Calculated properties

At the PET-OMat-S (machine-learned potential) level, Li3RhH6 [C2/m, monoclinic] shows a bulk modulus of 46 GPa. According to DFT-r2SCAN, Mg5In [Amm2, orthorhombic] has a bulk modulus of 42 GPa. At the MACE-MPA-0 (machine-learned potential) level, ScNb4 [C2/m, monoclinic] shows a bulk modulus of 123 GPa. At the DFT-r2SCAN level, ScMn2Ga4 [I4/mmm] shows a bulk modulus of 74 GPa. At the MACE-MPA-0 (machine-learned potential) level, BaCuSi [P6_3/mmc, hexagonal] shows a bulk modulus of 42 GPa. According to rVV10, C4H8N10S8 [P-1, triclinic] has a bulk modulus of 21 GPa. According to WC, Heusler ZrPd2In has a bulk modulus of 156 GPa. According to EAM (force field), CoPt4Cu3 [I4/mmm, tetragonal] has a bulk modulus of 204 GPa. According to DFT-HSE06, Sc2CuAl3 [P3m1, trigonal] (on the lattice of Sc2CuGa3) has a bulk modulus of 100 GPa. At the PET-OMat-S (machine-learned potential) level, Ti2TaVN2 [P4mm, tetragonal] shows a bulk modulus of 207 GPa. At the MACE-MPA-0 (machine-learned potential) level, CeMnFeGe2 [I-4m2] shows a bulk modulus of 92 GPa. According to DFT-HSE06, CdMg5Te6 [P3m1] has a bulk modulus of 38 GPa. At the PET-MAD-S 1.6 (machine-learned potential) level, CaAu4P2 [Cmmm, orthorhombic] shows a bulk modulus of 97 GPa. According to DFT-PBEsol, Cs2TiClBr5 [I4mm, tetragonal] has a bulk modulus of 12 GPa. At the DFT-r2SCAN level, HfW2N [P4/nmm, tetragonal] (on the lattice of HfTa2N) shows a bulk modulus of 201 GPa. At the DFT-r2SCAN level, Co2NiSi2 [R3m, rhombohedral] shows a bulk modulus of 224 GPa. At the Stillinger-Weber (force field) level, Hg7Se6Te [R3m] shows a bulk modulus of 49 GPa. According to DFT-r2SCAN, Cd3Hg3Se5Te [P3m1, trigonal] has a bulk modulus of 49 GPa. At the DFT-HSE06 level, W4AuGeC2 [P-6m2, hexagonal] shows a bulk modulus of 262 GPa. According to DFT-PBEsol, BaSrCdLaTe4 [P2/m, monoclinic] has a bulk modulus of 38 GPa. According to PET-OMat-S (machine-learned potential), PbSrPBr [R3m] has a bulk modulus of 20 GPa. According to PBEsol+U, Sr2UMgO6 [Fm-3m, cubic] has a bulk modulus of 120 GPa. According to DFT-r2SCAN, LaPbO2Br [I4mm, tetragonal] has a bulk modulus of 34 GPa. According to DFT-PBEsol, ZnHg5S2Te4 [P3m1, trigonal] (on the lattice of CdHg5S2Te4) has a bulk modulus of 39 GPa.